Within LAK, a 2D sheet of CdI2-type hafnium disulphide (1-layer-thick film) is found to have a VBM depth below vacuum of 6.86 eV.